Computed values

DFT-PBEsol run on HfSb2 in #129 finished: resistivity times mean free path, ρλ (along c) = 45.38 10⁻¹⁶ Ω m²
DFT-PBEsol run on Tl2H2I3Br in Fmm2, +1% biaxial strain in the (001) plane finished: energy relative to the unstrained cell = 0.552 meV/atom, mean in-plane stress, positive in tension = 0.284 GPa
DFT-HSE06 run on RbBiSTe in #160 finished: volume = 33.5 Å³ per atom
DFT-PBEsol run on PtAlGe in F-43m finished: bulk modulus = 137 GPa